tetragonal BrCl₄Cr₂Rb (P4/mmm) by DFT (PBE) -> density 2.32 g/cm³, cohesive energy 3.21 eV/atom
orthorhombic perovskite CaCoO3 (Pnma) by DFT (r2SCAN) -> density 4.65 g/cm³, energy above competing phases 69 meV/atom, cohesive energy 5.02 eV/atom, states at Fermi level 0.22 per eV per atom
Cs2TiP2 (Ibam) by DFT (PBE) -> volume 36.0 Å³/atom
tetragonal Ag₂SnTe₄Zn (I4̄2m) by r2SCAN+rVV10 -> net magnetic moment 0.00 μB/atom